A Te_P-N_P pair in zinc-blende GaP (charge state +1, Cs symmetry) was studied in r2SCAN meta-GGA, where its mean bond length d_N–Ga from the defect N to its 4 nearest Ga atoms (64-atom host supercell, 1×1×1 k-mesh) equals 2.058 angstrom and its net μ_spin equals 0 Bohr magnetons.